We ran optB88-vdW//rev-vdW-DF2 on decomposition of H2* to 2 H* on Si-terminated CoSi2(111) (remark: the same calculation in rev-vdW-DF2 missed its lab check; the saddle is mainly another motion than the bond's breaking) and found that its Ea from the adsorbed reactant is 0.62 eV and its transition-state energy relative to the gas-phase reactant is 0.55 eV.

When phenol adsorbed on bare Ir(111) (not dissociated, surface concentration 0.98E14 cm-2) is calculated with r2SCAN+rVV10 (remark: this method missed its lab check), the adsorption energy E_ads (negative = exothermic) is -2.49 eV.